## indium gallium zinc oxide in R3m, boron substituting for gallium, ordered structure, charge state +2, off-center B
DFT-PBEsol results
shortest B–O distance among the neighbors of B and of its initial site: 1.46 Å
stretching constant k(B–O) for the nearest O among atoms neighboring B or its starting site: 11.5 eV/Å²
d(B–O) for the 2nd closest O neighboring B or its starting site: 1.52 Å
spring constant for stretching between boron and the 2nd closest oxygen atom adjacent to it or to its initial position: 9.3 eV/Å²
B–O distance (3rd to 4th nearest O among the neighbors of B and of its initial site): 1.52 Å
B–O stretching force constant for the 3rd to 4th nearest O among the neighbors of B and of its initial site: 5.5 eV/Å²